First-principles data

RuTi (space group Pm3̄m, No. 221), La-on-Ti substitution by DFT-r2SCAN -> La Bader charge 0.92 e, La site moment, m(La) 0 Bohr magnetons, relaxation volume ΔV_rel 13.8 Å3, d_min(La-Ru) 2.77 Å, d_min(La-Ti) 3.16 Å
hexagonal La2O3 (space group P-3m1), Al on La's site next to Ge on La's site, charge -3 by DFT-r2SCAN -> Bader atomic charge at a single La site (distance to defect centre: 4.4 Å) 2.08 e, Bader atomic charge at a single La site (distance to defect centre: 4.7 Å) 2.04 e, Bader atomic charge at a single La site (distance to defect centre: 4.8 Å) 2.08 e, Bader atomic charge at a single La site (distance to defect centre: 4.9 Å) 2.09 e, Bader atomic charge at a single La site (distance to defect centre: 5.0 Å) 2.05 e, q_Bader(O) averaged over 2 atoms 5.0 Å from the defect center -1.42 e